{"formula": "4H-CSi", "case": "Sc-P pair (Sc_{Si}–P_{C}), 4H polytype, charge +1, spin 1/2, on the quasi-cubic site of C and the quasi-cubic site of Si, about Cs symmetry, nucleus: Si with 4 C at 1.87 to 1.89 Å, 4.48 Å from the atom with the most spin, mean of 2 alike", "xc": "PBEsol on HSE06 geometries", "remark": "the isotropic part lacks core polarization", "isotropic ²⁹Si hyperfine coupling a [MHz]": -3.19, "axial ²⁹Si hyperfine coupling b (A∥ = a + 2b) [MHz]": -2.04}